DFT results

1. ZrSiO4 (I41/amd), La on Zr's site next to a vacancy of O, charge +2, spin 1/2, about C1 symmetry, nucleus: O with 1 Si at 1.65 Å and 2 Zr at 2.19 to 2.29 Å, 2.29 Å from the atom with the most spin: hybrid DFT (HSE06) (remark: the defect's images may have set the spin's place) smallest-magnitude principal value of the ¹⁷O hyperfine tensor 0.93 MHz, principal component of A(¹⁷O) with the second-largest magnitude 2.32 MHz, principal component of A(¹⁷O) with the largest absolute value -153 MHz, core spin-polarisation contribution to A_iso(¹⁷O) 43.5 MHz
2. monoclinic HfO2 (P21/c), Al on Hf's site next to Nb on Hf's site, charge +1, spin 1/2, about C1 symmetry, nucleus: O with 1 Al at 1.84 Å and 2 Hf at 2.04 to 2.14 Å, 2.65 Å from the atom with the most spin: hybrid DFT (HSE06) (remark: a lower, rearranged state exists) smallest-magnitude principal value of the ¹⁷O hyperfine tensor -0.98 MHz, principal component of A(¹⁷O) with the second-largest magnitude -1.04 MHz, principal component of A(¹⁷O) with the largest absolute value -22.7 MHz, core spin-polarisation contribution to A_iso(¹⁷O) 5.84 MHz
3. hexagonal La₂O₃ (#164), Al-for-La substitution paired with a N-for-O substitution, charge +2, spin 1/2, on the O site with 4 La at a mean 2.39 Å, about C1 symmetry, nucleus: O with 1 N at 1.37 Å and 5 La at 2.70 to 3.11 Å, 1.37 Å from the atom with the most spin: hybrid DFT (HSE06) smallest-magnitude principal value of the ¹⁷O hyperfine tensor 16.0 MHz, principal component of A(¹⁷O) with the second-largest magnitude 19.7 MHz, principal component of A(¹⁷O) with the largest absolute value -114 MHz, core spin-polarisation contribution to A_iso(¹⁷O) 35.7 MHz
4. cubic O₃Y₂, Ca-for-Y substitution paired with a F-for-O substitution, charge -1, spin 1/2, on the Y site with 6 O at a mean 2.28 Å, about C1 symmetry, nucleus: O with 4 Y at 2.21 to 2.30 Å, 4.55 Å from the atom with the most spin: hybrid DFT (HSE06) smallest-magnitude principal value of the ¹⁷O hyperfine tensor -12.1 MHz, principal component of A(¹⁷O) with the second-largest magnitude -12.4 MHz, principal component of A(¹⁷O) with the largest absolute value -22.8 MHz, core spin-polarisation contribution to A_iso(¹⁷O) 2.24 MHz
5. MgO (Fm-3m), Pt on Mg's site, charge +1, spin 1/2, about D4h symmetry, nucleus: O with 1 Pt at 2.06 Å and 5 Mg at 2.13 to 2.18 Å, 2.06 Å from the atom with the most spin, mean of 4 alike: hybrid DFT (HSE06) smallest-magnitude principal value of the ¹⁷O hyperfine tensor -5.84 MHz, principal component of A(¹⁷O) with the second-largest magnitude -6.00 MHz, principal component of A(¹⁷O) with the largest absolute value -14.2 MHz, core spin-polarisation contribution to A_iso(¹⁷O) 1.37 MHz
6. rutile O₂Sn, Re-for-Sn substitution, charge +2, spin 1/2, about D2h symmetry, nucleus: O with 1 Re at 1.94 Å and 2 Sn at 2.14 to 2.17 Å, 1.94 Å from the atom with the most spin, mean of 4 alike: hybrid DFT (HSE06) smallest-magnitude principal value of the ¹⁷O hyperfine tensor 3.65 MHz, principal component of A(¹⁷O) with the second-largest magnitude 7.15 MHz, principal component of A(¹⁷O) with the largest absolute value -12.1 MHz, core spin-polarisation contribution to A_iso(¹⁷O) 0.90 MHz
7. θ-Al2O3 (C2/m), N on O's site next to interstitial H, charge -1, spin 1/2, on the O site with 3 Al at a mean 1.83 Å, about Cs symmetry, nucleus: O with 3 Al at 1.79 to 1.86 Å, 2.39 Å from the atom with the most spin, mean of 2 alike: hybrid DFT (HSE06) (remark: this charge is never the stable one) smallest-magnitude principal value of the ¹⁷O hyperfine tensor -63.9 MHz, principal component of A(¹⁷O) with the second-largest magnitude -64.3 MHz, principal component of A(¹⁷O) with the largest absolute value -78.2 MHz, core spin-polarisation contribution to A_iso(¹⁷O) 2.34 MHz
8. monoclinic Ga₂O₃, Li-for-Ga substitution paired with a S-for-O substitution, charge +1, spin 1/2, on the Ga site with 4 O at a mean 1.84 Å and the O site with 3 Ga at a mean 1.91 Å, about C1 symmetry, nucleus: O with 1 Li at 1.79 Å and 2 Ga at 1.79 to 1.84 Å, 2.78 Å from the atom with the most spin: hybrid DFT (HSE06) (remark: this charge is never the stable one) smallest-magnitude principal value of the ¹⁷O hyperfine tensor -3.24 MHz, principal component of A(¹⁷O) with the second-largest magnitude -3.44 MHz, principal component of A(¹⁷O) with the largest absolute value -19.3 MHz, core spin-polarisation contribution to A_iso(¹⁷O) 4.23 MHz
9. ordered Hf₀.₅Zr₀.₅O₂ (#7), W-for-Hf substitution, polar orthorhombic phase, Hf and Zr in alternate (001) planes, charge +1, spin 1/2, about C1 symmetry, nucleus: O with 1 W at 2.00 Å, 2 Zr at 2.16 to 2.27 Å and 1 Hf at 2.37 Å, 2.0 Å from the atom with the most spin: hybrid DFT (HSE06) smallest-magnitude principal value of the ¹⁷O hyperfine tensor 4.78 MHz, principal component of A(¹⁷O) with the second-largest magnitude -6.48 MHz, principal component of A(¹⁷O) with the largest absolute value 7.73 MHz, core spin-polarisation contribution to A_iso(¹⁷O) 0.63 MHz
10. alpha-quartz O₂Si, Os-for-Si substitution, charge -1, spin 3/2, about C2 symmetry, nucleus: O with 1 Si at 1.60 Å and 1 Os at 1.94 Å, 1.94 Å from the atom with the most spin, mean of 2 alike: hybrid DFT (HSE06) smallest-magnitude principal value of the ¹⁷O hyperfine tensor -3.01 MHz, principal component of A(¹⁷O) with the second-largest magnitude -6.37 MHz, principal component of A(¹⁷O) with the largest absolute value 8.75 MHz, core spin-polarisation contribution to A_iso(¹⁷O) 6.23 MHz
11. monoclinic O₂Zr, Nb-for-Zr substitution paired with the O vacancy, charge -2, spin 1/2, on the O site with 4 Zr at a mean 2.21 Å, about C1 symmetry, nucleus: O with 2 Zr at 2.02 to 2.04 Å and 1 Nb at 2.07 Å, 2.07 Å from the atom with the most spin: hybrid DFT (HSE06) smallest-magnitude principal value of the ¹⁷O hyperfine tensor 2.05 MHz, principal component of A(¹⁷O) with the second-largest magnitude 4.61 MHz, principal component of A(¹⁷O) with the largest absolute value -12.0 MHz, core spin-polarisation contribution to A_iso(¹⁷O) 2.31 MHz
12. c-In₂O₃, Zn-for-In substitution paired with a Zr-for-In substitution, charge +1, spin 1/2, on the In site with 6 O at a mean 2.19 Å and the In site with 6 O at a mean 2.19 Å, about C1 symmetry, nucleus: O with 3 In at 2.17 to 2.27 Å, with the most spin: hybrid DFT (HSE06) smallest-magnitude principal value of the ¹⁷O hyperfine tensor 75.5 MHz, principal component of A(¹⁷O) with the second-largest magnitude 76.1 MHz, principal component of A(¹⁷O) with the largest absolute value -294 MHz, core spin-polarisation contribution to A_iso(¹⁷O) 107 MHz
13. rutile GeO2 (P42/mnm), Tc on Ge's site, charge +2, spin 1/2, about D2h symmetry, nucleus: O with 3 Ge at 1.89 to 1.90 Å, 3.44 Å from the atom with the most spin, mean of 4 alike: hybrid DFT (HSE06) smallest-magnitude principal value of the ¹⁷O hyperfine tensor -3.40 MHz, principal component of A(¹⁷O) with the second-largest magnitude -3.79 MHz, principal component of A(¹⁷O) with the largest absolute value -8.89 MHz, core spin-polarisation contribution to A_iso(¹⁷O) 1.18 MHz
14. rutile (O₂Ti), Ir-for-Ti substitution, charge +2, spin 3/2, about D2h symmetry, nucleus: O with 1 Ir at 1.90 Å and 2 Ti at 2.06 Å, 1.9 Å from the atom with the most spin, mean of 4 alike: hybrid DFT (HSE06) smallest-magnitude principal value of the ¹⁷O hyperfine tensor -7.02 MHz, principal component of A(¹⁷O) with the second-largest magnitude 8.36 MHz, principal component of A(¹⁷O) with the largest absolute value -22.0 MHz, core spin-polarisation contribution to A_iso(¹⁷O) 12.0 MHz
15. GaInO₄Zn (#10), N-for-O substitution paired with a N-for-O substitution, Ga and Zn ordered in rows, charge +1, spin 1/2, on the O site with 2 Ga and 2 Zn at a mean 1.99 Å and the O site with 2 Ga and 2 Zn at a mean 1.99 Å, about C2h symmetry, nucleus: O with 2 Ga at 1.88 to 2.16 Å and 2 Zn at 1.97 to 1.99 Å, 3.32 Å from the atom with the most spin, mean of 4 alike: hybrid DFT (HSE06) smallest-magnitude principal value of the ¹⁷O hyperfine tensor -1.26 MHz, principal component of A(¹⁷O) with the second-largest magnitude -1.38 MHz, principal component of A(¹⁷O) with the largest absolute value -5.88 MHz, core spin-polarisation contribution to A_iso(¹⁷O) 1.16 MHz
16. wurtzite OZn (#186), Ag-for-Zn substitution paired with a Mg-for-Zn substitution, charge 0, spin 1/2, about C1 symmetry, nucleus: O with 1 Mg at 1.92 Å, 2 Zn at 1.97 to 1.99 Å and 1 Ag at 2.09 Å, 2.09 Å from the atom with the most spin: hybrid DFT (HSE06) smallest-magnitude principal value of the ¹⁷O hyperfine tensor 3.15 MHz, principal component of A(¹⁷O) with the second-largest magnitude 3.81 MHz, principal component of A(¹⁷O) with the largest absolute value -69.0 MHz, core spin-polarisation contribution to A_iso(¹⁷O) 20.2 MHz
17. zircon-type HfO₄Si, B-for-Si substitution paired with a P-for-Si substitution, charge -1, spin 1/2, about C1 symmetry, nucleus: O with 1 P at 1.68 Å and 2 Hf at 2.11 to 2.14 Å, 1.68 Å from the atom with the most spin: hybrid DFT (HSE06) (remark: this charge is never the stable one) smallest-magnitude principal value of the ¹⁷O hyperfine tensor -121 MHz, principal component of A(¹⁷O) with the second-largest magnitude -123 MHz, principal component of A(¹⁷O) with the largest absolute value -203 MHz, core spin-polarisation contribution to A_iso(¹⁷O) 19.8 MHz